{"compound": "cubic Cu1 Fe1 Pt6", "space_group": "Fm-3m, No. 225", "method": "PBEsol", "remark": "not the ground state", "density of states within about 0.4 eV of the Fermi energy [states/eV per atom]": 0.918, "spin polarization P close to the Fermi level [%]": -14.30, "highest spin magnetic moment among all atomic sites [μB]": 3.197}
{"compound": "cubic Mg1 Pd1 Rh1 Zn1", "space_group": "F-43m, No. 216", "system": "substitutional In impurity at the Mg site (In_Mg), 1 of 8 replaced", "method": "HSE06", "remark": "doubtful", "density of states within about 0.4 eV of the Fermi energy [states/eV per atom]": 0.177}
{"compound": "InGa2Al2As5", "space_group": "Cm", "method": "r2SCAN", "density of states within about 0.4 eV of the Fermi energy [states/eV per atom]": 0.431}
{"compound": "hexagonal Ba1 Pt1 Zn1", "space_group": "P6_3/mmc, No. 194", "system": "substitutional Al impurity at the Zn site (Al_Zn), 1 of 12 replaced", "method": "HSE06", "density of states within about 0.4 eV of the Fermi energy [states/eV per atom]": 0.383}
{"compound": "hexagonal HfTe2 (hafnium(IV) telluride)", "space_group": "P6_3mc, No. 186", "system": "substitutional Sc impurity at the Hf site (Sc_Hf), 1 of 8 replaced", "method": "mBEEF", "density of states within about 0.4 eV of the Fermi energy [states/eV per atom]": 0.203}
{"compound": "AuAg3In2", "space_group": "P3m1", "method": "r2SCAN", "density of states within about 0.4 eV of the Fermi energy [states/eV per atom]": 0.304}
{"compound": "Hf2NbSnS8", "space_group": "P2/m", "system": "P substituting for S (next to 1 Hf and 2 Sn), 1 in 16", "method": "rVV10", "density of states within about 0.4 eV of the Fermi energy [states/eV per atom]": 0.235}
{"compound": "trigonal In3 La3 Rh1 Si2", "space_group": "P31m, No. 157", "system": "substitutional Al impurity at the In site (Al_In), 1 of 9 replaced", "method": "r2SCAN+SOC", "density of states within about 0.4 eV of the Fermi energy [states/eV per atom]": 0.397}